DFT results

transition-state theory on r2SCAN+rVV10 (no better than guessing on published processes) gives the initial uptake of bis(cyclopentadienyl)ruthenium after the inhibitor butanal (100 Pa; a full layer wherever it stays) on bare TiN(100) versus amorphous SiO2 with 4.1 OH per nm² (precursor at 10 Pa) (remark: this method missed its lab check on sticking probabilities; first steps on ideal surfaces, not a film's selectivity; one patch of a glass that a learned potential made; the limits are for a further step that takes 1 s or no time; the slab has a lower form; this approach missed its lab check on selectivity; uptake on TiN(100) is rough) a lower limit of log10 of the uptake rate on TiN(100) over that on SiO2 (150 °C) of -33.0, a lower limit of log10 of the uptake rate on TiN(100) over that on SiO2 (250 °C) of -29.9, a lower limit of log10 of the uptake rate on TiN(100) over that on SiO2 (350 °C) of -27.7, a upper limit of log10 of the uptake rate on TiN(100) over that on SiO2 (150 °C) of -21.5, a upper limit of log10 of the uptake rate on TiN(100) over that on SiO2 (250 °C) of -18.2 and a upper limit of log10 of the uptake rate on TiN(100) over that on SiO2 (350 °C) of -15.9.